| crystal | system | method | remark | lower limit of log10 of the uptake rate on TiN(100) over that on SiO2 at 150 °C | lower limit of log10 of the uptake rate on TiN(100) over that on SiO2 at 250 °C | upper end of the estimated range of log10 of the TiN(100)-to-SiO2 uptake rate ratio at 150 °C | upper end of the estimated range of log10 of the TiN(100)-to-SiO2 uptake rate ratio at 250 °C |
|---|---|---|---|---|---|---|---|
| adsorbate-free TiN(100) paired with non-crystalline SiO2 bearing 4.1 OH per square nanometre | initial uptake of W(CO)6 after the inhibitor (dimethylamino)trimethylsilane (100 Pa; a layer with a one-molecule gap in each cell wherever it stays), precursor at 10 Pa | transition-state theory on rev-vdW-DF2//r2SCAN+rVV10 (no better than guessing on published processes) | this method missed its lab check on sticking probabilities; first steps on ideal surfaces, not a film's selectivity; one patch of a glass that a learned potential made; the limits are for a further step that takes 1 s or no time; the slab has a lower form; this approach missed its lab check on selectivity; uptake on SiO2 is rough | 14.1 | 8.7 | 19.8 | 16.5 |